DFT results

rev-vdW-DF2 predicts that C2H6 surface species on an Al3Ti(110) slab with aluminum termination (remark: this method missed its lab check on binding energies) has a harmonic free energy of adsorption at 10 Pa (200 °C) of 0.73 eV, a harmonic free energy of adsorption at 10 Pa (300 °C) of 0.91 eV and a harmonic free energy of adsorption at 10 Pa (400 °C) of 1.08 eV.

r²SCAN+rVV10//rev-vdW-DF2 gives the HCHO/TiSi2(021) adsorption system (C49 phase, Si outermost layer, axes ordered a < c < b) (remark: the same calculation in rev-vdW-DF2 missed its lab check on binding energies; the surface itself rearranges) a harmonic free energy of adsorption at 10 Pa (200 °C) of -0.76 eV, a harmonic free energy of adsorption at 10 Pa (300 °C) of -0.50 eV and a harmonic free energy of adsorption at 10 Pa (400 °C) of -0.23 eV.

optB88-vdW//rev-vdW-DF2 gives HCl adsorbed on Ir(111) (remark: the same calculation in rev-vdW-DF2 missed its lab check on binding energies) a harmonic free energy of adsorption at 10 Pa (200 °C) of 0.67 eV, a harmonic free energy of adsorption at 10 Pa (300 °C) of 0.86 eV and a harmonic free energy of adsorption at 10 Pa (400 °C) of 1.04 eV.

rev-vdW-DF2 gives C6H6 adsorbed on Si-terminated tetragonal MoSi2(112) (remark: this method missed its lab check on binding energies) a harmonic free energy of adsorption at 10 Pa (200 °C) of 0.42 eV, a harmonic free energy of adsorption at 10 Pa (300 °C) of 0.68 eV and a harmonic free energy of adsorption at 10 Pa (400 °C) of 0.94 eV.